DFT results

Q: What does MACE-MPA-0 (machine-learned potential) give for YHfInGa (F-43m) (remark: without LO-TO splitting)?
A: The highest-frequency Γ mode without LO–TO splitting is 133 cm⁻¹.

Q: What does GGA-PBEsol give for InGa4Al2Sb7 (No. 160) (remark: without LO-TO splitting)?
A: The highest-frequency Γ mode without LO–TO splitting is 319 cm⁻¹.

Q: What does HSE give for ScAl2B2N5 (No. 44) (remark: without LO-TO splitting)?
A: The highest-frequency Γ mode without LO–TO splitting is 964 cm⁻¹.

Q: What does HSE give for CuNiZn2 (No. 123) (remark: without LO-TO splitting)?
A: The highest-frequency Γ mode without LO–TO splitting is 230 cm⁻¹.